Simulation summary

Formula	Symmetry	Case	Functional	Remark	Result
SrCaBa2Zr4O12	I4/mmm	-	r²SCANh	doubtful: it includes the strain energy of another functional's geometry	energy of mixing ΔE_mix (reference states: SrBaZr2O6 and CaBaZr2O6, both in space group P4/mmm) 0.365 meV atom⁻¹
Sb2SeTe2	R3m	2D sheet, 3-layer	PBE+D3(BJ)	doubtful	E_vac − E_VBM 5.26 eV
ScBS3	I-4m2	-	DFT (PBEsol)	-	enthalpy of formation -0.98 eV atom⁻¹
thorite (ThSiO4)	-	(110)-oriented surface, 12.6 Å thick film	r²SCAN+SOC	doubtful: it includes the strain energy of another functional's geometry	surface energy 1.25 J m-2
FeMo2Ni2	C2/m	-	EAM (force field)	not the ground state	modulus of rigidity (Hill average) 65.45 GPa; Hill-averaged Young's modulus 171.7 GPa; Γ-point frequency of the computational cell's topmost phonon branch 271.7 cm^-1; energy of mixing ΔE_mix (reference states: Fe3Ni2 and Mo3Ni2, both in space group C2/m) -4.310 meV atom⁻¹; Poisson's ratio (Voigt–Reuss–Hill average) 0.312; longitudinal wave velocity of the polycrystalline aggregate 5.127 km/s
C15 HfV2	Fd-3m	W substituting for Hf, 12.5% W	r2SCAN meta-GGA	-	lattice constant a 7.248 Å; ⟨dNN⟩ (dopant site, 16-fold coordination) 2.979 Å; change in average atomic volume -1.763 %
W2S3Se	Cm	-	PBE+D3(BJ)	-	lattice constant a 12.43 Å; b 3.189 Å; c lattice constant 5.518 Å; crystal density 8.335 g/cm3; mean NN distance 2.427 Å; angle between the a and c axes of the conventional cell 98.40 °
YNbO4	P21	-	DFT (PBEsol)	-	bulk modulus K 147 GPa